DFT results

bare (100)-oriented silicon surface with asymmetric dimers in a primitive (2×2) pattern, surface Si atom (bonded to 3 Si, and to N of the adsorbate; 0.4 Å below the adsorbate-free surface's top heavy atom) beside reacted SiH2(NEt2)2 (split into C4H12NSi (on Si) and C4H10N (on Si)), coverage 0.42 × 10¹⁴ cm⁻² | r2SCAN+rVV10 (remark: other products may be lower) | d_min(Si–Si) 2.35 Å | max. Si-Si bond distance 2.39 Å | Si–N(ads) bond length 1.96 Å